Computed values

c-diindium trioxide, point defect Mg_In, charge -1, on the In site with 6 O at 2.18 Å
functional: DFT (r2SCAN)
remark: such values missed their lab check, which had only other elements
ΔE_B(In 3d) relative to the perfect crystal (initial state, mean of 6 atoms 3.3 Å from the defect centre): -0.42 eV
ΔE_B(In 3d) relative to the perfect crystal (initial state, mean of 3 atoms 3.8 Å from the defect centre): -0.34 eV

indium gallium zinc oxide (P2/m, #10), (V_In + Sn_In) complex, Ga and Zn ordered in rows, charge -2, on the In site with 6 O at 2.15 to 2.21 Å and the In site with 6 O at 2.17 to 2.23 Å
functional: DFT (r2SCAN)
remark: such values missed their lab check, which had only other elements
In 3d binding energy shift from the defect-free crystal in the initial-state approximation, for one atom 2.8 Å from the defect centre (lower value of 2 site types at this distance): -0.72 eV
initial-state In 3d core-level binding energy shift relative to the pristine crystal for an atom 2.8 Å from the defect center (higher value of 2 inequivalent site types at that distance): -0.63 eV
ΔE_B(In 3d) w.r.t. perfect bulk (initial-state approx., 1 atom, 4.2 Å from defect center): -0.85 eV
ΔE_B(In 3d) w.r.t. perfect bulk (initial-state approx., 1 atom, 4.3 Å from defect center): -0.96 eV
ΔE_B(In 3d) w.r.t. perfect bulk (initial-state approx., 1 atom, 4.9 Å from defect center): -0.95 eV